Simulation summary

With LDA, we obtain for zinc-blende GaBi [F-43m] (at 2 GPa) a density of states within about 0.2 eV of the Fermi level of 0.120 states/eV per atom.
With SevenNet-l3i5 (machine-learned potential), we obtain for HfSi$_2$O$_6$ [C2] a volume of 16.2 Å³/atom.